Calculated properties

At the HSE06 hybrid DFT level, Si-on-Ga substitution near the Si3N4/polar Al0.25Ga0.75N interfaces (1.5 Å into the Al0.25Ga0.75N from interface 2, the N face, (000-1), of Al0.25Ga0.75N against Si3N4, at a site bonded to 4 N) (remark: one site in one model; one charge is only metastable; this method missed its lab check) shows a +1/-1 trap level above the Al0.25Ga0.75N valence band edge of 4.15 eV, a trap level (+1/-1) below EC of Al0.25Ga0.75N of -0.42 eV, a trap energy ET − EV for the +1/-1 transition, with respect to the a-Si3N4 valence band of 3.67 eV and an energy from the +1/-1 transition level up to the amorphous Si3N4 CBM of 0.77 eV.